Computed values

PET-MAD (a learned potential) run on Tl migration along the O-Si⁴⁺-O path at a rough Si(001)/SiO2 interface (around site 20, Si-O-Si angles 142° and 172°) finished: energy change ΔE of the diffusion jump = 5.04 eV, migration energy = 5.34 eV
PET-MAD (a learned potential) run on O hopping along CH2(for O)-Si⁴⁺-CH2(for O) at a Si(001)/SiO2 interface, model A (around 10: Si-O-Si 134° and 118°) at +7.0% strain finished: energy change ΔE of the diffusion jump = -0.411 eV, migration energy = 3.92 eV
PET-MAD (a learned potential) run on Sb hopping along Si⁰-Si¹⁺-O at a Si(111)/SiO2 interface, model A (entry 40: Si-Si 2.33 Å, Si-O-Si 140°) at +5.0% strain finished: energy change ΔE of the diffusion jump = 0.912 eV, migration energy = 1.38 eV
PET-MAD (a learned potential) run on H hopping along O-Al(for Si⁴⁺)-O in amorphous SiO2, model C (around 60: Si-O-Si 131° and 129°) finished: energy change ΔE of the diffusion jump = -0.0906 eV, migration energy = 1.75 eV